First-principles data

When InK4BrCl4 (Cm) is calculated with SOGGA (remark: doubtful), the CBM effective mass is 0.63 m0.
When GaAlP2Te4Se4 (P1) (+1% uniaxial strain along [100]) is calculated with GLLB-SC, the CBM effective mass is 0.66 m0.